Within r2SCAN with HSE06's shift, glassy Si0.82Y0.12Al0.06O1.91 (remark: a learned potential made the glass) is found to have a calculated band gap energy by the Tauc method of 6.58 eV and a refractive index at 633 nm of 1.521.

Within r2SCAN+rVV10, glassy Si-H-N-B (30 at.% H, 12 at.% N and 8 at.% B, balance Si, mass density 2.081 g cm⁻³) (remark: a learned potential made the glass) is found to have a Young's modulus E of 85.8 GPa, an average atomic coordination of 3.85, an average nearest-neighbor bond length of 2.120 angstrom, a ΔE_form of -0.0573 eV atom⁻¹ and a hydrostatic stress (compression positive) of 1.4 GPa.

Within r2SCAN with HSE06's shift, glassy Hf0.42La0.31Al0.15Zr0.12O1.77 (remark: a learned potential made the glass) is found to have a calculated band gap energy by the Tauc method of 5.53 eV and a refractive index at 633 nm of 2.039.

glassy Ta0.2Te0.8O2.1 was studied in r2SCAN+rVV10 (remark: a learned potential made the glass), where its mass density (ρ) equals 5.959 g/cc, its Young's modulus E equals 52.5 GPa, its ⟨CN_cation⟩ equals 4.35, its average nearest-neighbor bond length equals 1.961 angstrom and its ΔE_form equals -1.53 eV atom⁻¹.

Within r²SCAN, glassy Zn0.59In0.26Sn0.09Ga0.06O1.25 (remark: a learned potential made the glass) is found to have an ε(0) of 15.1.

glassy Si0.73Al0.27O1.865 was studied in a learned potential, where its mass density (ρ) equals 2.299 g/cc, its atomic density (N) equals 68.85 atoms/nm³ and its ⟨CN_cation⟩ equals 4.042.

Within r2SCAN with HSE06's shift, glassy Ge0.28Sb0.17Se0.55 (remark: a learned potential made the glass; this method failed a lab check: Tauc gap, between like materials) is found to have a calculated band gap energy by the Tauc method of 1.10 eV.

Within r²SCAN, glassy Al0.58Mg0.42O1.29 (remark: a learned potential made the glass) is found to have an ε(0) of 9.42.

Within r2SCAN with HSE06's shift, amorphous Ge44Ti32Ta14La10 oxide (remark: a learned potential made the glass) is found to have a calculated band gap energy by the Tauc method of 4.52 eV and a refractive index at 633 nm of 1.987.

Within r²SCAN, glassy SiCaOxNy (Si:Ca = 52:48, O:N = 81:19) (remark: a learned potential made the glass) is found to have an ε(0) of 9.43.

Within r²SCAN, glassy Ta0.5Te0.5O2.25 (remark: a learned potential made the glass) is found to have an ε(0) of 21.0.

Within r2SCAN+rVV10, glassy Zr0.63Ti0.37O2 (remark: a learned potential made the glass) is found to have a mass density (ρ) of 4.927 g/cc, a Young's modulus E of 132 GPa, a ⟨CN_cation⟩ of 6.19, an average nearest-neighbor bond length of 2.068 angstrom and a ΔE_form of -3.53 eV atom⁻¹.

Within r2SCAN with HSE06's shift, amorphous In52Ga48 oxide (remark: a learned potential made the glass) is found to have a refractive index at 633 nm of 2.012.

Within r2SCAN+rVV10, amorphous Al72Nb28 oxide (remark: a learned potential made the glass) is found to have a mass density (ρ) of 3.798 g/cc, a Young's modulus E of 138 GPa, a ⟨CN_cation⟩ of 4.94, an average nearest-neighbor bond length of 1.868 angstrom and a ΔE_form of -3.09 eV atom⁻¹.

glassy Al0.67B0.17Si0.16O1.58 was studied in r2SCAN+rVV10 (remark: a learned potential made the glass), where its mass density (ρ) equals 2.821 g/cc, its Young's modulus E equals 115 GPa, its ⟨CN_cation⟩ equals 4.23, its average nearest-neighbor bond length equals 1.729 angstrom and its ΔE_form equals -3.04 eV atom⁻¹.

Within r²SCAN, glassy La0.59Hf0.29Al0.12O1.645 (remark: a learned potential made the glass) is found to have an ε(0) of 21.1.

amorphous Fe61P23Hf16 was studied in r²SCAN (remark: a learned potential made the glass), where its mass density (ρ) equals 8.704 g/cc, its average atomic coordination equals 11.8, its average nearest-neighbor bond length equals 2.648 angstrom and its ΔE_form equals -0.313 eV atom⁻¹.

melt-quenched amorphous Ni0.38Fe0.37Si0.1P0.15 was studied in r²SCAN (remark: a learned potential made the glass), where its mass density (ρ) equals 7.332 g/cc, its average atomic coordination equals 12.0, its average nearest-neighbor bond length equals 2.511 angstrom and its ΔE_form equals -0.228 eV atom⁻¹.

glassy As0.09Sb0.49Se0.42 was studied in r2SCAN with HSE06's shift (remark: a learned potential made the glass), where its refractive index at 1550 nm equals 4.054.

Within r2SCAN with HSE06's shift, amorphous Ga29Ge13Se58 (remark: a learned potential made the glass; this method failed a lab check: Tauc gap, between like materials) is found to have a calculated band gap energy by the Tauc method of 1.62 eV.

glassy Si0.16As0.3Se0.27S0.27 was studied in r2SCAN+rVV10 (remark: a learned potential made the glass), where its mass density (ρ) equals 3.287 g/cc, its Young's modulus E equals 13.2 GPa, its average atomic coordination equals 2.62, its average nearest-neighbor bond length equals 2.310 angstrom and its ΔE_form equals -0.259 eV atom⁻¹.

Within r²SCAN, glassy Si0.42Al0.3B0.28O1.71 (remark: a learned potential made the glass) is found to have an ε(0) of 4.80.

amorphous Ta72Hf28 oxide was studied in r2SCAN+rVV10 (remark: a learned potential made the glass), where its mass density (ρ) equals 7.994 g/cc, its Young's modulus E equals 110 GPa, its ⟨CN_cation⟩ equals 5.93, its average nearest-neighbor bond length equals 2.009 angstrom and its ΔE_form equals -3.19 eV atom⁻¹.

Within r2SCAN+rVV10, amorphous Sn76In24 oxide (remark: a learned potential made the glass) is found to have a mass density (ρ) of 6.739 g/cc, a Young's modulus E of 128 GPa, a ⟨CN_cation⟩ of 5.89, an average nearest-neighbor bond length of 2.091 angstrom and a ΔE_form of -1.76 eV atom⁻¹.